HSE06 on r2SCAN+rVV10 geometries run on 180° domain wall parallel to (21-30) in CuBr (wurtzite, P6_3mc), an IDB* with a kink every 2½ cells, whose step moves those kinks (remark: not checked against measurements; small changes of the gap are unreliable) finished: computed band gap (of a single domain, on the supercell's k-mesh) = 2.20 eV, computed band gap (with the walls, on the supercell's k-mesh) = 2.04 eV, valence band edge relative to a single domain's = 0.01 eV, conduction band edge relative to a single domain's = -0.15 eV
HSE06 on r2SCAN+rVV10 geometries run on Hf0.5Zr0.5O2:(Sc,Nb) in the polar Pca2₁ phase, on 12.5% and 12.5% of cation sites respectively, stress-free, one quasi-random Hf12Zr12Sc4Nb4O64 cell (remark: not checked against measurements) finished: computed band gap (counting any defect levels) = 4.54 eV
LDA run on polar Pca2₁ phase of HfO2 with 6.25 cat.% Sc and compensating vacancies on 1.56% of O sites, (001) film at -3% biaxial strain, one quasi-random Hf30Sc2O63 cell (remark: not checked against measurements) finished: computed band gap (counting any defect levels) = 3.36 eV
HSE06 run on wurtzite AlN with Er on 41.7% of the cation sites, stress-free, one quasi-random Al28Er20N48 cell (remark: this method missed its lab check; 4f levels left out) finished: computed band gap (counting any defect levels) = 3.71 eV
HSE06 on r2SCAN+rVV10 geometries run on zinc blende Al0.83Sc0.17N with Y on 12.5% of the cation sites, stress-free, one quasi-random Al34Sc8Y6N48 cell (remark: this method missed its lab check) finished: computed band gap (counting any defect levels) = 3.95 eV
HSE06 on r2SCAN+rVV10 geometries run on polar orthorhombic ZrO2 doped with 6.25% Al (cation-site basis) with both compensating (1.56%) and uncompensated (1.56%) vacancies on the O sites, stress-free, one quasi-random Zr30Al2O62 cell (remark: not checked against measurements) finished: computed band gap (counting any defect levels) = 2.10 eV
DD-PBE0 on r2SCAN+rVV10 geometries run on perovskite-type SrHfO3, (001) film at +1% biaxial strain, space group Pnma (remark: not checked against measurements) finished: computed band gap = 6.34 eV
r2SCAN+rVV10 run on Ca-doped, O-deficient tetragonal HfO2 (P42/nmc) with Ca on 3.12% of cation sites and compensating vacancies on 1.56% of O sites, clamped to the polar phase's (111) plane at +2% biaxial strain, in its own lowest orientation, one quasi-random Hf31CaO63 cell (remark: not checked against measurements; the tetragonal cell is distorted, and is tetragonal only on average) finished: computed band gap (counting any defect levels) = 4.55 eV